{"compound": "wurtzite ZnO", "space_group": "P6_3mc", "system": "As_Zn defect, with the pure elements as reservoirs", "method": "rev-vdW-DF2 with HSE06 band edges", "remark": "an unsure finite-size correction; not checked against measurements", "midgap formation energy [eV]": 1.14, "energetically most favorable charge state, Fermi level halfway between VBM and CBM [e]": 3}
{"compound": "gas-phase dissociation CNMe → NMe + C", "system": "parent molecule: methyl isocyanide", "method": "ωB97M-V//ωB97X-D3(BJ)", "remark": "not checked against measurements", "D_0 [eV]": 8.79}
{"compound": "amorphous indium gallium zinc oxide with an atomic ratio of In:Ga:Zn = 2:1:3", "system": "In atom (bonded to 5 O; 3.86 Å from the defect) at an O vacancy (charge 0; the missing O was bonded to 1 In, 2 Ga and 1 Zn; nearest metals Ga at 1.5 Å, In at 1.9 Å, Zn at 2.0 Å, Ga at 2.4 Å and In at 3.2 Å)", "method": "r2SCAN meta-GGA", "remark": "not checked against measurements; a learned potential made the glass; with the core hole its sign may differ", "In 1s XPS binding energy shift (initial-state approximation) referenced to the mean of all In sites in the defect-free film [eV]": 0.23, "initial-state ΔBE(In 1s) vs. the same atom without the defect [eV]": -0.09}
{"compound": "3C-GaP", "system": "O_P–Zn_Ga complex, charge 0, C3v symmetry, atom: the defect's O, with 3 Ga as neighbours", "method": "r2SCAN meta-GGA", "Einstein frequency along the stiffest axis (all other atoms fixed) [cm-1]": 398, "middle principal Einstein frequency of the atom with the rest of the lattice held fixed [cm-1]": 397, "single-atom vibrational frequency in the softest direction with all other atoms frozen [cm-1]": 261}
{"compound": "NH2 on CoSi2(110) with mixed Co/Si termination", "system": "1.21 nm² cell", "method": "rev-vdW-DF2", "Φ at 13.2 adsorbates per nm² [eV]": 2.49, "mean atoms-in-molecules (Bader) net charge per adsorbate at 13.2 per square nanometre [e]": -0.68}
{"compound": "Ru(PF3)2⁻ formation through loss of neutral PF3 in DEA to gaseous Ru(PF3)3", "method": "PBE0-D3(BJ)//ωB97X-D3(BJ)", "remark": "not checked against measurements; a ground state's spin is unsure", "0 K thermochemical threshold energy [eV]": -0.21}
{"compound": "an isolated pair of neutral K and V atoms", "system": "lowest electronic state found, relative to the separate atoms", "method": "scalar-relativistic r2SCAN", "remark": "not checked against measurements; r2SCAN's free V atom has a configuration that isn't the lowest in CCSD(T)", "interaction energy at a separation of 2.4 Å [eV]": 0.127, "interaction energy at a separation of 2.6 Å [eV]": -0.239}
{"compound": "hexagonal La2O3", "space_group": "P-3m1", "system": "N_O defect, in its lowest form at each charge", "method": "HSE06 hybrid DFT", "remark": "the supercell may bias an open shell's anisotropy; not checked against measurements", "slope of the defect formation energy versus biaxial strain in the (001) plane (tensile positive) for charge state 0 [meV/%]": -31, "∂E_form/∂ε for [100] uniaxial loading with free lateral relaxation, tensile strain positive, charge 0 [meV/%]": -5}
{"compound": "amorphous SiO2 with 4.1 OH per nm²", "system": "reaction O-H* + Ru(tmm)(CO)3 → O-Ru(CO)3(tmm·H)* (Ru(tmm)(CO)3 = tricarbonyl(trimethylenemethane)ruthenium) at a full inhibitor layer of benzotriazole (bound by benzotriazole + OH* → C6H4N3* + H2O; 2.1 per nm²), less one molecule per cell,, 1.45 nm² cell", "method": "rev-vdW-DF2//r2SCAN+rVV10", "remark": "not checked against measurements; a lower path may exist; one patch of a glass that a learned potential made; the reference layer relaxed to a lower form; the slab has a lower form", "ΔE‡ relative to the separated reactants [eV]": 0.86, "energy barrier with respect to the adsorbed state [eV]": 1.52, "transition-state energy difference between the inhibited and uninhibited surfaces (inhibited − uninhibited, each at its best site) [eV]": 0.62}
{"compound": "substrate-free HfO2 film 8 cation layers thick, cut parallel to the (011) plane of the monoclinic P21/c crystal", "system": "with 1 × (3 O replaced by 2 N) on each face per 37 Å² cell", "method": "HSE06 on r2SCAN+rVV10 geometries", "remark": "not checked against measurements; the k-mesh can miss a band edge", "mean electron affinity χ of the two faces, referenced to the bulk conduction band minimum [eV]": 0.91}
{"compound": "gas-phase dissociative electron attachment e⁻ + Zn(allyl)Me → ZnMe + allyl⁻", "method": "B2GP-PLYP-D3(BJ)//ωB97X-D3(BJ)", "remark": "not checked against measurements", "0 K thermochemical threshold energy [eV]": 1.97}
{"compound": "amorphous oxide of Ga and Zn in the atomic ratio 2:1", "system": "Zn atom (neighbours O at 1.92, 1.93, 1.95 and 2.23 Å; nearest metal Ga at 2.93 Å; 3.97 Å from the defect) at an O vacancy (charge +1; the missing O was bonded to 3 Ga; nearest metals Ga at 1.5 Å, Ga at 2.0 Å, Ga at 2.9 Å, Zn at 3.4 Å and Ga at 3.5 Å)", "method": "r2SCAN meta-GGA", "remark": "not checked against measurements; a learned potential made the glass; the isotropic part lacks core polarization; this form is never the stable one in HSE06", "isotropic value of the ⁶⁷Zn hyperfine A tensor [MHz]": 8.2, "principal value of A(⁶⁷Zn) with the smallest magnitude [MHz]": 7.6, "⁶⁷Zn hyperfine principal value (intermediate in magnitude) [MHz]": 8.1, "principal ⁶⁷Zn HFCC (largest in magnitude) [MHz]": 9.1}
{"compound": "Al(CH3CH(CH2)CH3)3* decomposition to Al(CH3CH(CH2)CH3)2* and CH3CH(CH2)CH3* on the Al/Ni-terminated (110) surface of NiAl", "method": "RPBE//rev-vdW-DF2", "remark": "this method puts whole depositions too far uphill", "reaction energy with each species adsorbed separately [eV]": -0.35}
{"compound": "gas-phase reaction AlH2(MeCp) → AlH2 + MeCp", "method": "ωB97M(2)//PBE0-D3(BJ)", "remark": "not checked against measurements", "enthalpy of reaction at 298 K [kJ/mol]": 341.2}
{"compound": "H interstitial in 1:3:2 (In:Ga:Zn) amorphous In-Ga-Zn oxide", "system": "168-atom sample no. 4, Fermi level at the conduction band minimum, against ½H2", "method": "r2SCAN meta-GGA", "remark": "a learned potential made the glass; not checked against measurements", "formation energy of the energetically most favourable site, charge +1 [eV]": -0.95, "formation energy of the charge -1 defect at its most stable site, with only hydrides counted in the -1 state [eV]": 0.69, "formation energy at the energetically preferred site for a hydroxyl beside a pair of trapped electrons, net charge -1 [eV]": 0.00}
{"compound": "bromellite (BeO)", "system": "Si_Be defect, neutral, 1e20 defects/cm³", "method": "HSE06 (partly with r2SCAN force constants) + T-matrix and Boltzmann transport", "remark": "the same calculation in r2SCAN missed its lab check", "⟨τ_ph-def⁻¹⟩ at 3 THz (mass difference only) [ns⁻¹]": 0.24, "⟨τ_ph-def⁻¹⟩ at 4 THz (mass difference only) [ns⁻¹]": 0.89, "⟨τ_ph-def⁻¹⟩ at 6 THz (mass difference only) [ns⁻¹]": 7.4, "⟨τ_ph-def⁻¹⟩ at 8 THz (mass difference only) [ns⁻¹]": 51, "⟨τ_ph-def⁻¹⟩ at 12 THz (mass difference only) [ns⁻¹]": 51, "⟨τ_ph-def⁻¹⟩ at 16 THz (mass difference only) [ns⁻¹]": 74}
{"compound": "stepwise complex formation reaction [Pd(H2O)4]²⁺ + Cl⁻ ⇌ [PdCl(H2O)3]⁺ + H2O in aqueous medium", "method": "ωB97M-V/C-PCM//B3LYP-D4 with no outer waters", "remark": "the same calculation in ωB97M-V/SMD missed its lab check", "base-10 logarithm of the binding constant K at 25 °C": 17.5}
{"compound": "amorphous indium gallium zinc oxide with an atomic ratio of In:Ga:Zn = 10:1:1", "system": "O atom (neighbours Ga at 1.85 Å (which has 4 O), In at 2.04 Å (5 O), In at 2.22 Å (5 O); 2.87 Å from the defect) at an O vacancy (charge +2; the missing O was bonded to 3 In; nearest metals In at 2.3 Å, In at 2.5 Å, In at 3.0 Å, In at 3.2 Å and In at 3.5 Å)", "method": "r2SCAN meta-GGA", "remark": "such values missed their lab check; a learned potential made the glass", "¹⁷O C_Q [MHz]": 5.70, "EFG asymmetry parameter η": 0.40}
{"compound": "process RhH(PF3)4(gas) + 1/4 CH3CH2OH(gas) → Rh(solid) + 4 PF3(gas) + 1/2 CH4(gas) + 1/4 H2O(gas)", "method": "r2SCAN+rVV10//rev-vdW-DF2", "remark": "this method missed its lab check, putting depositions too far uphill", "ΔE_elec of reaction [eV]": 2.32, "reaction free energy ΔG(T = 200 °C, p_i = 1 bar for each gas) [eV]": -0.46, "reaction free energy ΔG(T = 300 °C, p_i = 1 bar for each gas) [eV]": -1.00, "reaction free energy ΔG(T = 400 °C, p_i = 1 bar for each gas) [eV]": -1.52}
{"compound": "antipolar orthorhombic (Pbca) ZrO2 with Ce on 3.12% of the cation sites", "system": "stress-free, one quasi-random Zr31CeO64 cell", "method": "HSE06 on r2SCAN+rVV10 geometries", "remark": "not checked against measurements", "offset of the highest occupied level from that of the polar Pca2_1 phase, aligned at the anions [eV]": -0.13, "ΔE_CBM vs polar Pca21 phase (anion alignment) [eV]": -0.01}
{"compound": "amorphous InGaZnO4 (cooled at 3 K/ps)", "system": "O atom (bonded to 3 In and 1 Ga; 3.02 Å from the defect) at an O vacancy (charge 0; the missing O was bonded to 2 In and 1 Zn; nearest metals In at 1.8 Å, In at 1.9 Å, Zn at 2.0 Å, Ga at 3.0 Å and Zn at 3.4 Å)", "method": "LAK on r2SCAN geometries", "remark": "such values missed their lab check; a learned potential made the glass", "¹⁷O C_Q [MHz]": 2.23}
{"compound": "gas-phase reaction Mo(C6H6)(CO)3 → Mo(C6H6)(CO)2 + CO", "method": "a collision-limit estimate on PBE0-D3(BJ)", "remark": "not checked against measurements", "log10 of an upper bound on the high-pressure rate constant in s⁻¹ at 200 °C": -7.2, "log10 of an upper bound on the high-pressure rate constant in s⁻¹ at 300 °C": -2.8, "log10 of an upper bound on the high-pressure rate constant in s⁻¹ at 400 °C": 0.4}
{"compound": "single gas-phase pair of neutral Hf and Ta atoms", "system": "lowest electronic state found, classical scattering by the repulsive part of the potential, by centre-of-mass energy", "method": "scalar-relativistic PBE0", "remark": "not checked against measurements", "cross section for momentum transfer at an energy of 100 eV [Å²]": 5.00, "cross section for momentum transfer at an energy of 300 eV [Å²]": 3.39, "cross section for momentum transfer at an energy of 1000 eV [Å²]": 2.07, "cross section for momentum transfer at an energy of 3000 eV [Å²]": 1.24}
{"compound": "single gas-phase pair of neutral O and Zr atoms", "system": "lowest electronic state found, relative to the separate atoms", "method": "scalar-relativistic r2SCAN", "remark": "not checked against measurements", "interaction energy at a separation of 0.45 Å [eV]": 897.1, "interaction energy at a separation of 0.5 Å [eV]": 667.9, "interaction energy at a separation of 0.6 Å [eV]": 383.4, "interaction energy at a separation of 0.7 Å [eV]": 218.1}